According to hybrid DFT (HSE06), a complex of an O interstitial and a Hf-on-In substitution in monoclinic IGZO [P2/m, monoclinic] (spin-1/2 center of net charge +2 and roughly Cs symmetry, at the In position an average of 2.19 Å from 6 O atoms, row-wise Ga/Zn order) has an integrated spin density summed over all Ga sites of 0.00 electrons, an integrated spin density summed over all Hf sites of -0.01 electrons, an integrated spin density summed over all In sites of 0.01 electrons, an integrated spin density summed over all O sites of 1.00 electrons and an integrated spin density summed over all Zn sites of 0.00 electrons.